Relaxed structures from a DFT study of an adlayer of RhCp on Rh(100)

They can include metastable forms and reference structures, such as a clean host or a free molecule. Learned potentials proposed many of the starting structures, and made any amorphous part.

A slab (C25H25Rh130), relaxed in rev-vdW-DF2 with the first 75 atoms held:
180
Lattice="13.4753 0 0 0 13.4753 0 0 0 27.5" pbc="T T F"
Rh 0 0 6
Rh 2.695 0 6
Rh 5.39 0 6
Rh 8.085 0 6
Rh 10.78 0 6
Rh 0 2.695 6
Rh 2.695 2.695 6
Rh 5.39 2.695 6
Rh 8.085 2.695 6
Rh 10.78 2.695 6
Rh 0 5.39 6
Rh 2.695 5.39 6
Rh 5.39 5.39 6
Rh 8.085 5.39 6
Rh 10.78 5.39 6
Rh 0 8.085 6
Rh 2.695 8.085 6
Rh 5.39 8.085 6
Rh 8.085 8.085 6
Rh 10.78 8.085 6
Rh 0 10.78 6
Rh 2.695 10.78 6
Rh 5.39 10.78 6
Rh 8.085 10.78 6
Rh 10.78 10.78 6
Rh 1.348 1.348 7.906
Rh 4.043 1.348 7.906
Rh 6.738 1.348 7.906
Rh 9.433 1.348 7.906
Rh 12.128 1.348 7.906
Rh 1.348 4.043 7.906
Rh 4.043 4.043 7.906
Rh 6.738 4.043 7.906
Rh 9.433 4.043 7.906
Rh 12.128 4.043 7.906
Rh 1.348 6.738 7.906
Rh 4.043 6.738 7.906
Rh 6.738 6.738 7.906
Rh 9.433 6.738 7.906
Rh 12.128 6.738 7.906
Rh 1.348 9.433 7.906
Rh 4.043 9.433 7.906
Rh 6.738 9.433 7.906
Rh 9.433 9.433 7.906
Rh 12.128 9.433 7.906
Rh 1.348 12.128 7.906
Rh 4.043 12.128 7.906
Rh 6.738 12.128 7.906
Rh 9.433 12.128 7.906
Rh 12.128 12.128 7.906
Rh 0 0 9.811
Rh 2.695 0 9.811
Rh 5.39 0 9.811
Rh 8.085 0 9.811
Rh 10.78 0 9.811
Rh 0 2.695 9.811
Rh 2.695 2.695 9.811
Rh 5.39 2.695 9.811
Rh 8.085 2.695 9.811
Rh 10.78 2.695 9.811
Rh 0 5.39 9.811
Rh 2.695 5.39 9.811
Rh 5.39 5.39 9.811
Rh 8.085 5.39 9.811
Rh 10.78 5.39 9.811
Rh 0 8.085 9.811
Rh 2.695 8.085 9.811
Rh 5.39 8.085 9.811
Rh 8.085 8.085 9.811
Rh 10.78 8.085 9.811
Rh 0 10.78 9.811
Rh 2.695 10.78 9.811
Rh 5.39 10.78 9.811
Rh 8.085 10.78 9.811
Rh 10.78 10.78 9.811
Rh 4.037 1.346 11.714
Rh 9.446 1.343 11.715
Rh 1.341 1.353 11.723
Rh 6.737 1.361 11.731
Rh 12.13 1.356 11.721
Rh 4.05 4.036 11.722
Rh 6.733 4.043 11.731
Rh 9.426 4.029 11.742
Rh 12.123 4.043 11.734
Rh 1.342 6.73 11.736
Rh 4.03 6.744 11.713
Rh 6.735 6.736 11.718
Rh 9.444 6.743 11.713
Rh 12.131 6.748 11.741
Rh 1.353 9.438 11.735
Rh 4.051 9.444 11.707
Rh 6.746 9.439 11.729
Rh 9.437 9.44 11.743
Rh 12.128 9.441 11.722
Rh 1.347 12.119 11.712
Rh 4.043 12.129 11.731
Rh 6.743 12.123 11.737
Rh 9.425 12.121 11.724
Rh 1.339 4.041 11.756
Rh 12.122 12.113 11.756
Rh 2.697 0.02 13.543
Rh 5.385 0.015 13.541
Rh 8.091 0.027 13.533
Rh 2.71 2.697 13.544
Rh 5.379 8.091 13.537
Rh 8.069 8.059 13.533
Rh 10.758 0.025 13.57
Rh 5.379 2.688 13.604
Rh 8.073 2.694 13.605
Rh 0.035 5.441 13.613
Rh 2.72 5.397 13.601
Rh 5.363 5.408 13.565
Rh 8.072 5.405 13.581
Rh 10.728 5.439 13.56
Rh 0.016 8.116 13.582
Rh 2.724 8.098 13.574
Rh 10.795 8.062 13.575
Rh 0.061 10.749 13.633
Rh 2.717 10.774 13.581
Rh 5.378 10.777 13.551
Rh 8.029 10.793 13.615
Rh 0.025 13.467 13.625
Rh 10.747 2.733 13.653
Rh 13.471 2.738 13.683
Rh 10.758 10.739 13.683
Rh 6.719 4.086 15.339
Rh 12.129 1.227 15.421
C 11.277 3.768 15.433
C 12.779 3.775 15.448
Rh 1.411 6.818 15.377
Rh 12.125 12.134 15.398
H 10.751 4.774 15.5
H 13.286 4.791 15.479
C 9.564 10.755 15.501
Rh 1.403 12.197 15.472
H 10.33 8.642 15.635
C 10.595 9.721 15.602
H 8.475 10.467 15.568
H 4.225 12.731 16.192
C 10.04 11.882 16.34
C 10.884 2.769 16.451
C 13.18 2.844 16.517
C 11.636 10.253 16.504
H 9.442 12.774 16.524
H 2.434 1.226 16.619
H 9.85 2.539 16.695
H 4.966 6.01 16.669
H 1.161 9.297 16.74
C 3.248 12.612 16.659
H 0.736 2.73 16.849
C 2.301 0.184 16.901
C 5.668 5.224 16.932
H 12.465 9.655 16.868
H 4.391 3.367 16.962
H 3.531 8.01 17.007
C 1.29 8.253 17.005
C 5.369 3.828 17.076
C 7.074 5.398 17.12
H 7.612 6.339 17.051
C 2.545 7.564 17.122
H 3.184 10.417 17.106
C 2.692 11.385 17.142
C 11.147 11.45 17.136
C 12.024 2.37 17.219
C 0.242 7.293 17.211
H 12.647 7.484 17.183
C 6.596 3.14 17.352
C 7.647 4.115 17.385
C 2.266 6.188 17.397
H 6.707 2.07 17.511
H 2.998 5.4 17.542
C 0.852 6.026 17.46
C 1.156 13.078 17.525
H 8.693 3.929 17.602
H 0.328 5.098 17.669
C 1.399 11.669 17.671
H 0.263 0.13 17.844
H 0.726 10.958 18.144
H 11.509 11.904 18.06
H 12.008 1.836 18.169

A slab (C25H25Rh130), relaxed in rev-vdW-DF2 with the first 75 atoms held:
180
Lattice="13.4753 0 0 0 13.4753 0 0 0 27.5" pbc="T T F"
Rh 0 0 6
Rh 2.695 0 6
Rh 5.39 0 6
Rh 8.085 0 6
Rh 10.78 0 6
Rh 0 2.695 6
Rh 2.695 2.695 6
Rh 5.39 2.695 6
Rh 8.085 2.695 6
Rh 10.78 2.695 6
Rh 0 5.39 6
Rh 2.695 5.39 6
Rh 5.39 5.39 6
Rh 8.085 5.39 6
Rh 10.78 5.39 6
Rh 0 8.085 6
Rh 2.695 8.085 6
Rh 5.39 8.085 6
Rh 8.085 8.085 6
Rh 10.78 8.085 6
Rh 0 10.78 6
Rh 2.695 10.78 6
Rh 5.39 10.78 6
Rh 8.085 10.78 6
Rh 10.78 10.78 6
Rh 1.348 1.348 7.906
Rh 4.043 1.348 7.906
Rh 6.738 1.348 7.906
Rh 9.433 1.348 7.906
Rh 12.128 1.348 7.906
Rh 1.348 4.043 7.906
Rh 4.043 4.043 7.906
Rh 6.738 4.043 7.906
Rh 9.433 4.043 7.906
Rh 12.128 4.043 7.906
Rh 1.348 6.738 7.906
Rh 4.043 6.738 7.906
Rh 6.738 6.738 7.906
Rh 9.433 6.738 7.906
Rh 12.128 6.738 7.906
Rh 1.348 9.433 7.906
Rh 4.043 9.433 7.906
Rh 6.738 9.433 7.906
Rh 9.433 9.433 7.906
Rh 12.128 9.433 7.906
Rh 1.348 12.128 7.906
Rh 4.043 12.128 7.906
Rh 6.738 12.128 7.906
Rh 9.433 12.128 7.906
Rh 12.128 12.128 7.906
Rh 0 0 9.811
Rh 2.695 0 9.811
Rh 5.39 0 9.811
Rh 8.085 0 9.811
Rh 10.78 0 9.811
Rh 0 2.695 9.811
Rh 2.695 2.695 9.811
Rh 5.39 2.695 9.811
Rh 8.085 2.695 9.811
Rh 10.78 2.695 9.811
Rh 0 5.39 9.811
Rh 2.695 5.39 9.811
Rh 5.39 5.39 9.811
Rh 8.085 5.39 9.811
Rh 10.78 5.39 9.811
Rh 0 8.085 9.811
Rh 2.695 8.085 9.811
Rh 5.39 8.085 9.811
Rh 8.085 8.085 9.811
Rh 10.78 8.085 9.811
Rh 0 10.78 9.811
Rh 2.695 10.78 9.811
Rh 5.39 10.78 9.811
Rh 8.085 10.78 9.811
Rh 10.78 10.78 9.811
Rh 1.337 1.341 11.732
Rh 4.036 1.341 11.713
Rh 9.447 1.338 11.716
Rh 12.13 1.343 11.722
Rh 6.737 1.356 11.728
Rh 1.339 4.048 11.743
Rh 4.05 4.039 11.727
Rh 6.736 4.041 11.737
Rh 9.423 4.044 11.733
Rh 12.125 4.038 11.724
Rh 1.346 6.737 11.731
Rh 4.029 6.741 11.72
Rh 6.736 6.727 11.731
Rh 9.437 6.749 11.717
Rh 12.13 6.755 11.745
Rh 1.342 9.434 11.743
Rh 4.049 9.437 11.71
Rh 6.745 9.43 11.73
Rh 12.126 9.441 11.717
Rh 1.344 12.127 11.723
Rh 4.043 12.127 11.728
Rh 6.75 12.119 11.736
Rh 9.433 12.127 11.726
Rh 9.438 9.437 11.751
Rh 12.126 12.124 11.763
Rh 5.389 0.009 13.539
Rh 8.095 0.022 13.539
Rh 2.706 2.697 13.54
Rh 10.751 2.717 13.549
Rh 10.775 5.389 13.533
Rh 5.375 8.085 13.546
Rh 8.065 8.052 13.536
Rh 5.384 10.772 13.543
Rh 2.703 0.018 13.553
Rh 10.763 0.047 13.615
Rh -0.001 2.698 13.572
Rh 5.373 2.679 13.593
Rh 8.085 2.691 13.591
Rh 2.705 5.383 13.579
Rh 5.377 5.395 13.588
Rh 8.093 5.393 13.606
Rh 13.468 5.391 13.601
Rh 10.8 8.038 13.615
Rh 0.019 8.093 13.597
Rh 2.712 8.088 13.592
Rh 0.062 10.762 13.623
Rh 2.728 10.753 13.56
Rh 8.038 10.795 13.607
Rh 0.033 0.03 13.7
Rh 10.762 10.773 13.653
Rh 6.709 4.029 15.345
Rh 1.371 6.723 15.362
C 10.678 9.568 15.447
Rh 12.14 12.119 15.401
Rh 12.066 1.373 15.456
H 10.381 8.479 15.532
C 9.637 10.603 15.507
Rh 1.424 12.139 15.46
H 8.556 10.315 15.573
H 10.206 3.58 16.125
H 4.218 12.972 16.075
H 12.853 4.07 16.256
C 11.779 10.055 16.309
H 3.62 10.373 16.412
C 10.148 11.65 16.417
H 12.665 9.458 16.5
C 10.951 2.93 16.584
C 3.323 12.589 16.564
C 12.358 3.202 16.682
H 3.818 6.067 16.736
C 3.003 11.203 16.749
H 9.531 12.484 16.744
H 1.759 4.302 16.945
H 4.304 4.009 17.014
C 2.792 6.305 16.983
H 2.234 0.981 17.123
H 5.884 1.827 17.135
C 5.385 4.021 17.111
C 1.698 5.38 17.081
C 11.317 11.162 17.093
C 2.271 13.372 17.13
C 10.714 1.658 17.195
C 6.22 2.86 17.178
C 6.231 5.18 17.184
H 5.918 6.22 17.153
C 2.284 7.62 17.216
H 2.873 8.53 17.209
H 9.759 1.146 17.267
C 7.573 3.301 17.296
C 7.584 4.729 17.296
C 12.978 2.122 17.382
H 8.442 2.662 17.378
H 8.464 5.366 17.357
C 0.515 6.136 17.372
C 1.751 11.131 17.432
H 12.99 5.745 17.528
C 0.882 7.511 17.455
H 0.553 2.054 17.643
C 11.963 1.163 17.69
H 0.198 8.32 17.694
H 1.24 10.226 17.743
C 1.298 12.472 17.667
H 11.72 11.503 18.048
H 0.4 12.749 18.208
H 12.088 0.247 18.257

A slab (C30H30Rh131), relaxed in rev-vdW-DF2 with the first 75 atoms held:
191
Lattice="13.4753 0 0 0 13.4753 0 0 0 27.5" pbc="T T F"
Rh 0 0 6
Rh 2.695 0 6
Rh 5.39 0 6
Rh 8.085 0 6
Rh 10.78 0 6
Rh 0 2.695 6
Rh 2.695 2.695 6
Rh 5.39 2.695 6
Rh 8.085 2.695 6
Rh 10.78 2.695 6
Rh 0 5.39 6
Rh 2.695 5.39 6
Rh 5.39 5.39 6
Rh 8.085 5.39 6
Rh 10.78 5.39 6
Rh 0 8.085 6
Rh 2.695 8.085 6
Rh 5.39 8.085 6
Rh 8.085 8.085 6
Rh 10.78 8.085 6
Rh 0 10.78 6
Rh 2.695 10.78 6
Rh 5.39 10.78 6
Rh 8.085 10.78 6
Rh 10.78 10.78 6
Rh 1.348 1.348 7.906
Rh 4.043 1.348 7.906
Rh 6.738 1.348 7.906
Rh 9.433 1.348 7.906
Rh 12.128 1.348 7.906
Rh 1.348 4.043 7.906
Rh 4.043 4.043 7.906
Rh 6.738 4.043 7.906
Rh 9.433 4.043 7.906
Rh 12.128 4.043 7.906
Rh 1.348 6.738 7.906
Rh 4.043 6.738 7.906
Rh 6.738 6.738 7.906
Rh 9.433 6.738 7.906
Rh 12.128 6.738 7.906
Rh 1.348 9.433 7.906
Rh 4.043 9.433 7.906
Rh 6.738 9.433 7.906
Rh 9.433 9.433 7.906
Rh 12.128 9.433 7.906
Rh 1.348 12.128 7.906
Rh 4.043 12.128 7.906
Rh 6.738 12.128 7.906
Rh 9.433 12.128 7.906
Rh 12.128 12.128 7.906
Rh 0 0 9.811
Rh 2.695 0 9.811
Rh 5.39 0 9.811
Rh 8.085 0 9.811
Rh 10.78 0 9.811
Rh 0 2.695 9.811
Rh 2.695 2.695 9.811
Rh 5.39 2.695 9.811
Rh 8.085 2.695 9.811
Rh 10.78 2.695 9.811
Rh 0 5.39 9.811
Rh 2.695 5.39 9.811
Rh 5.39 5.39 9.811
Rh 8.085 5.39 9.811
Rh 10.78 5.39 9.811
Rh 0 8.085 9.811
Rh 2.695 8.085 9.811
Rh 5.39 8.085 9.811
Rh 8.085 8.085 9.811
Rh 10.78 8.085 9.811
Rh 0 10.78 9.811
Rh 2.695 10.78 9.811
Rh 5.39 10.78 9.811
Rh 8.085 10.78 9.811
Rh 10.78 10.78 9.811
Rh 1.348 1.346 11.734
Rh 4.034 1.344 11.747
Rh 9.424 1.344 11.727
Rh 12.121 1.327 11.737
Rh 6.726 1.355 11.721
Rh 1.338 4.04 11.733
Rh 4.042 4.05 11.699
Rh 6.736 4.042 11.738
Rh 9.433 4.06 11.73
Rh 12.113 4.055 11.724
Rh 1.337 6.733 11.744
Rh 6.736 6.724 11.704
Rh 9.454 6.737 11.716
Rh 12.132 6.729 11.734
Rh 4.033 6.75 11.731
Rh 1.358 9.449 11.749
Rh 4.023 9.421 11.744
Rh 6.735 9.432 11.719
Rh 12.132 9.424 11.744
Rh 9.445 9.45 11.719
Rh 1.349 12.137 11.747
Rh 4.042 12.117 11.704
Rh 6.752 12.144 11.72
Rh 9.439 12.118 11.726
Rh 12.127 12.104 11.728
Rh 10.776 2.687 13.527
Rh 2.708 5.359 13.531
Rh 5.371 5.391 13.543
Rh 8.052 8.089 13.539
Rh 10.813 8.079 13.55
Rh 5.398 10.82 13.539
Rh 8.057 0.014 13.57
Rh 10.785 0.021 13.577
Rh 2.704 2.704 13.597
Rh 5.369 2.716 13.587
Rh 8.082 2.693 13.566
Rh 13.455 2.706 13.565
Rh 13.46 5.353 13.575
Rh 8.087 5.46 13.58
Rh 5.412 8.066 13.564
Rh 0.008 10.808 13.582
Rh 2.737 10.815 13.609
Rh 8.054 10.779 13.56
Rh 0.011 13.469 13.589
Rh 2.701 13.472 13.621
Rh 5.384 13.469 13.596
Rh 10.729 5.325 13.726
Rh 0.01 8.084 13.693
Rh 2.74 8.097 13.677
Rh 10.782 10.818 13.732
Rh 1.292 1.385 15.347
Rh 6.757 1.389 15.356
C 1.217 7.95 15.425
Rh 9.406 9.178 15.372
Rh 4.269 9.49 15.389
Rh 12.034 6.787 15.494
H 2.395 7.909 15.453
H 10.429 13.042 15.48
C 8.622 5.93 15.618
Rh 12.144 9.466 15.594
C 10.523 11.909 15.554
H 9.514 3.883 15.698
C 9.733 4.957 15.698
H 7.597 5.599 15.877
H 8.31 11.692 15.937
H 1.126 5.763 15.997
C 0.654 6.745 16.102
C 9.296 11.24 16.082
C 0.727 9.116 16.215
H 1.273 10.059 16.213
C 9.071 7.176 16.325
C 11.639 11.424 16.406
H 12.557 11.997 16.529
C 10.739 5.488 16.619
H 6.888 9.262 16.553
H 13.239 3.494 16.72
H 5.672 11.667 16.672
H 12.318 0.96 16.919
H 7.282 3.814 16.945
C 5.864 9.438 16.88
C 5.217 10.718 16.942
C 0.361 2.617 16.959
H 4.784 2.782 17.048
C 10.354 6.827 16.958
H 8.316 7.619 16.994
C 13.351 1.271 17.052
C 5.709 2.22 17.143
C 7.031 2.764 17.07
C 7.965 1.684 17.199
H 9.05 1.769 17.189
C 1.774 2.595 17.181
H 2.433 3.46 17.155
H 11.369 4.836 17.23
C 13.338 7.166 17.215
C 9.661 10.384 17.177
C 0.993 0.418 17.334
C 5.827 0.806 17.322
H 5.08 7.368 17.298
C 4.905 8.44 17.257
C 13.393 8.625 17.282
H 5.008 0.099 17.4
C 7.217 0.474 17.361
C 2.164 1.239 17.411
C 3.864 10.509 17.366
C 11.101 10.498 17.355
H 3.112 11.284 17.497
H 0.959 12.816 17.481
H 7.636 12.958 17.515
H 3.169 0.894 17.628
C 3.677 9.107 17.566
H 10.707 7.37 17.835
H 2.756 8.627 17.887
H 8.992 10.038 17.968
H 13.061 6.538 18.063
H 13.193 9.17 18.203
H 11.582 10.211 18.286

A slab (C30H30Rh131), relaxed in rev-vdW-DF2 with the first 75 atoms held:
191
Lattice="13.4753 0 0 0 13.4753 0 0 0 27.5" pbc="T T F"
Rh 0 0 6
Rh 2.695 0 6
Rh 5.39 0 6
Rh 8.085 0 6
Rh 10.78 0 6
Rh 0 2.695 6
Rh 2.695 2.695 6
Rh 5.39 2.695 6
Rh 8.085 2.695 6
Rh 10.78 2.695 6
Rh 0 5.39 6
Rh 2.695 5.39 6
Rh 5.39 5.39 6
Rh 8.085 5.39 6
Rh 10.78 5.39 6
Rh 0 8.085 6
Rh 2.695 8.085 6
Rh 5.39 8.085 6
Rh 8.085 8.085 6
Rh 10.78 8.085 6
Rh 0 10.78 6
Rh 2.695 10.78 6
Rh 5.39 10.78 6
Rh 8.085 10.78 6
Rh 10.78 10.78 6
Rh 1.348 1.348 7.906
Rh 4.043 1.348 7.906
Rh 6.738 1.348 7.906
Rh 9.433 1.348 7.906
Rh 12.128 1.348 7.906
Rh 1.348 4.043 7.906
Rh 4.043 4.043 7.906
Rh 6.738 4.043 7.906
Rh 9.433 4.043 7.906
Rh 12.128 4.043 7.906
Rh 1.348 6.738 7.906
Rh 4.043 6.738 7.906
Rh 6.738 6.738 7.906
Rh 9.433 6.738 7.906
Rh 12.128 6.738 7.906
Rh 1.348 9.433 7.906
Rh 4.043 9.433 7.906
Rh 6.738 9.433 7.906
Rh 9.433 9.433 7.906
Rh 12.128 9.433 7.906
Rh 1.348 12.128 7.906
Rh 4.043 12.128 7.906
Rh 6.738 12.128 7.906
Rh 9.433 12.128 7.906
Rh 12.128 12.128 7.906
Rh 0 0 9.811
Rh 2.695 0 9.811
Rh 5.39 0 9.811
Rh 8.085 0 9.811
Rh 10.78 0 9.811
Rh 0 2.695 9.811
Rh 2.695 2.695 9.811
Rh 5.39 2.695 9.811
Rh 8.085 2.695 9.811
Rh 10.78 2.695 9.811
Rh 0 5.39 9.811
Rh 2.695 5.39 9.811
Rh 5.39 5.39 9.811
Rh 8.085 5.39 9.811
Rh 10.78 5.39 9.811
Rh 0 8.085 9.811
Rh 2.695 8.085 9.811
Rh 5.39 8.085 9.811
Rh 8.085 8.085 9.811
Rh 10.78 8.085 9.811
Rh 0 10.78 9.811
Rh 2.695 10.78 9.811
Rh 5.39 10.78 9.811
Rh 8.085 10.78 9.811
Rh 10.78 10.78 9.811
Rh 1.349 1.347 11.729
Rh 4.037 1.341 11.746
Rh 9.422 1.348 11.737
Rh 12.125 1.341 11.728
Rh 6.732 1.351 11.733
Rh 1.35 4.025 11.737
Rh 4.044 4.046 11.703
Rh 12.122 4.036 11.707
Rh 9.434 4.062 11.731
Rh 1.341 6.733 11.726
Rh 4.041 6.747 11.734
Rh 6.745 6.729 11.737
Rh 9.419 6.737 11.724
Rh 12.137 6.748 11.701
Rh 4.057 9.42 11.747
Rh 6.737 9.436 11.748
Rh 9.435 9.445 11.734
Rh 12.141 9.45 11.728
Rh 1.336 12.132 11.726
Rh 4.039 12.113 11.707
Rh 6.731 12.142 11.733
Rh 9.416 12.129 11.708
Rh 12.126 12.12 11.717
Rh 6.756 4.042 11.753
Rh 1.343 9.422 11.751
Rh 10.781 2.714 13.535
Rh 2.699 5.377 13.536
Rh 5.355 5.352 13.53
Rh 10.808 8.111 13.49
Rh 8.058 0.002 13.591
Rh 10.772 0.05 13.574
Rh 2.701 2.699 13.608
Rh 5.371 2.696 13.587
Rh 8.102 2.692 13.596
Rh 13.455 2.677 13.575
Rh 10.803 5.379 13.555
Rh 13.435 5.377 13.551
Rh 2.699 8.075 13.586
Rh 5.367 8.104 13.645
Rh 0.008 10.776 13.585
Rh 2.681 10.811 13.558
Rh 5.375 10.813 13.599
Rh 8.06 10.792 13.567
Rh 0.013 13.457 13.572
Rh 2.694 13.466 13.604
Rh 5.377 13.463 13.604
Rh 8.072 5.405 13.691
Rh 0.05 8.015 13.731
Rh 8.075 8.044 13.692
Rh 10.762 10.883 13.667
Rh 1.29 1.339 15.364
Rh 6.744 1.379 15.363
Rh 12.066 9.349 15.445
Rh 9.402 9.419 15.44
Rh 3.934 9.522 15.373
C 7.066 7.538 15.489
H 5.962 7.783 15.518
C 10.767 11.966 15.524
H 10.792 13.109 15.491
C 13.206 5.727 15.6
C 7.393 6.082 15.611
Rh 10.168 6.886 15.604
H 6.524 5.401 15.73
H 0.435 4.91 15.847
C 0.241 7.108 15.759
H 1.324 7.247 15.851
C 9.574 11.419 16.228
C 11.939 11.355 16.219
H 12.918 11.834 16.188
H 8.611 11.923 16.172
C 11.9 5.664 16.309
C 7.865 8.301 16.491
H 11.485 4.702 16.621
C 8.474 6 16.619
C 12.828 7.819 16.698
H 3.401 12.029 16.666
H 1.476 10.12 16.785
C 3.554 10.989 16.945
H 12.391 0.645 16.994
H 4.598 2.479 17.024
H 13.138 3.234 16.986
H 6.917 3.836 16.961
C 2.533 9.977 17.002
C 13.409 1.011 17.104
C 5.586 2.042 17.137
C 0.33 2.385 17.101
C 6.82 2.763 17.082
H 8.749 5.067 17.115
C 11.732 6.884 17.056
H 7.384 9.108 17.056
C 7.893 1.824 17.224
H 8.956 2.057 17.214
C 8.694 7.303 17.176
C 1.109 0.213 17.283
C 5.896 0.656 17.321
C 1.748 2.441 17.27
H 2.349 3.347 17.299
C 3.165 8.738 17.349
C 4.808 10.367 17.257
C 10.004 10.521 17.256
C 11.467 10.485 17.255
H 5.776 10.863 17.279
C 7.316 0.526 17.384
C 2.229 1.098 17.385
H 1.147 12.606 17.36
H 5.187 13.312 17.394
H 2.671 7.779 17.477
H 13.296 8.387 17.514
C 4.562 8.981 17.508
H 3.257 0.799 17.551
H 7.865 13.08 17.55
H 5.307 8.234 17.769
H 11.269 6.931 18.046
H 9.165 7.493 18.142
H 9.402 10.201 18.109
H 12.053 10.152 18.113

A slab (C30H30Rh131), relaxed in rev-vdW-DF2 with the first 75 atoms held:
191
Lattice="13.4753 0 0 0 13.4753 0 0 0 27.5" pbc="T T F"
Rh 0 0 6
Rh 2.695 0 6
Rh 5.39 0 6
Rh 8.085 0 6
Rh 10.78 0 6
Rh 0 2.695 6
Rh 2.695 2.695 6
Rh 5.39 2.695 6
Rh 8.085 2.695 6
Rh 10.78 2.695 6
Rh 0 5.39 6
Rh 2.695 5.39 6
Rh 5.39 5.39 6
Rh 8.085 5.39 6
Rh 10.78 5.39 6
Rh 0 8.085 6
Rh 2.695 8.085 6
Rh 5.39 8.085 6
Rh 8.085 8.085 6
Rh 10.78 8.085 6
Rh 0 10.78 6
Rh 2.695 10.78 6
Rh 5.39 10.78 6
Rh 8.085 10.78 6
Rh 10.78 10.78 6
Rh 1.348 1.348 7.906
Rh 4.043 1.348 7.906
Rh 6.738 1.348 7.906
Rh 9.433 1.348 7.906
Rh 12.128 1.348 7.906
Rh 1.348 4.043 7.906
Rh 4.043 4.043 7.906
Rh 6.738 4.043 7.906
Rh 9.433 4.043 7.906
Rh 12.128 4.043 7.906
Rh 1.348 6.738 7.906
Rh 4.043 6.738 7.906
Rh 6.738 6.738 7.906
Rh 9.433 6.738 7.906
Rh 12.128 6.738 7.906
Rh 1.348 9.433 7.906
Rh 4.043 9.433 7.906
Rh 6.738 9.433 7.906
Rh 9.433 9.433 7.906
Rh 12.128 9.433 7.906
Rh 1.348 12.128 7.906
Rh 4.043 12.128 7.906
Rh 6.738 12.128 7.906
Rh 9.433 12.128 7.906
Rh 12.128 12.128 7.906
Rh 0 0 9.811
Rh 2.695 0 9.811
Rh 5.39 0 9.811
Rh 8.085 0 9.811
Rh 10.78 0 9.811
Rh 0 2.695 9.811
Rh 2.695 2.695 9.811
Rh 5.39 2.695 9.811
Rh 8.085 2.695 9.811
Rh 10.78 2.695 9.811
Rh 0 5.39 9.811
Rh 2.695 5.39 9.811
Rh 5.39 5.39 9.811
Rh 8.085 5.39 9.811
Rh 10.78 5.39 9.811
Rh 0 8.085 9.811
Rh 2.695 8.085 9.811
Rh 5.39 8.085 9.811
Rh 8.085 8.085 9.811
Rh 10.78 8.085 9.811
Rh 0 10.78 9.811
Rh 2.695 10.78 9.811
Rh 5.39 10.78 9.811
Rh 8.085 10.78 9.811
Rh 10.78 10.78 9.811
Rh 1.342 1.347 11.723
Rh 4.03 1.338 11.727
Rh 6.742 1.349 11.713
Rh 12.128 1.346 11.743
Rh 9.439 1.351 11.73
Rh 4.044 4.041 11.717
Rh 6.74 4.046 11.743
Rh 9.436 4.045 11.741
Rh 12.126 4.048 11.737
Rh 1.349 6.738 11.74
Rh 4.044 6.745 11.711
Rh 6.742 6.736 11.73
Rh 9.425 6.749 11.721
Rh 12.137 6.749 11.722
Rh 4.041 9.421 11.727
Rh 6.746 9.42 11.743
Rh 9.431 9.452 11.727
Rh 12.125 9.453 11.729
Rh 1.355 12.121 11.748
Rh 4.045 12.112 11.721
Rh 6.733 12.114 11.73
Rh 9.415 12.136 11.722
Rh 12.14 12.132 11.714
Rh 1.347 4.037 11.761
Rh 1.344 9.419 11.755
Rh 8.053 0.008 13.541
Rh 5.389 2.684 13.534
Rh 2.707 5.372 13.546
Rh 5.391 5.375 13.544
Rh 10.775 8.12 13.503
Rh 5.386 13.471 13.536
Rh 10.78 0.056 13.594
Rh 2.696 2.675 13.594
Rh 8.083 2.674 13.559
Rh 10.785 2.72 13.553
Rh 13.468 2.672 13.609
Rh 8.113 5.395 13.598
Rh 10.781 5.417 13.581
Rh 13.448 5.401 13.6
Rh 2.721 8.074 13.644
Rh 5.381 8.07 13.62
Rh 0.007 10.781 13.577
Rh 2.689 10.788 13.567
Rh 5.406 10.788 13.555
Rh 8.068 10.778 13.58
Rh 0.024 13.472 13.589
Rh 2.701 13.469 13.6
Rh 8.033 8.04 13.723
Rh 0.047 8.051 13.717
Rh 10.769 10.876 13.654
Rh 1.343 1.322 15.407
Rh 12.104 9.406 15.45
Rh 4.081 6.711 15.525
Rh 4.099 9.41 15.461
Rh 9.436 9.395 15.458
C 10.714 12.001 15.491
H 10.705 13.151 15.482
C 0.107 5.944 15.645
C 8.03 5.886 15.65
C 7.57 7.296 15.71
C 0.552 7.359 15.699
H 6.487 7.482 15.714
H 1.634 7.558 15.697
H 7.277 5.091 15.795
H 0.878 5.164 15.756
Rh 10.81 6.996 15.766
H 2.687 4.143 15.915
H 4.245 12.392 15.864
H 5.357 4.019 15.993
H 12.871 11.926 16.084
C 9.546 11.422 16.217
C 11.906 11.432 16.175
H 8.575 11.923 16.212
C 4.205 11.458 16.426
C 3.319 4.845 16.458
C 4.756 4.78 16.492
C 9.204 5.794 16.546
C 12.427 5.837 16.564
C 8.37 8.016 16.718
C 13.228 8.072 16.712
H 6.375 10.937 16.677
H 1.994 11.121 16.661
H 9.552 4.828 16.919
H 12.089 4.869 16.943
C 5.332 10.697 16.87
C 3.01 10.794 16.864
H 12.425 1.457 17.106
C 0.033 1.416 17.193
C 0.924 2.54 17.22
H 0.628 3.584 17.177
C 11.484 10.567 17.234
C 0.83 0.232 17.321
C 2.904 5.901 17.324
C 9.326 7.038 17.268
C 12.295 7.084 17.278
C 10.021 10.556 17.253
C 2.198 0.621 17.411
C 2.259 2.04 17.356
H 3.168 2.627 17.422
C 5.216 5.812 17.361
H 7.857 8.707 17.4
H 0.258 8.786 17.377
H 0.456 12.693 17.396
H 3.047 13.431 17.524
H 6.25 6.027 17.613
H 1.882 6.189 17.551
C 3.398 9.621 17.569
C 4.841 9.56 17.569
C 4.076 6.5 17.861
H 5.463 8.805 18.038
H 2.716 8.916 18.037
H 9.442 10.237 18.12
H 12.091 10.265 18.089
H 9.741 7.136 18.275
H 11.877 7.186 18.282
H 4.093 7.301 18.591
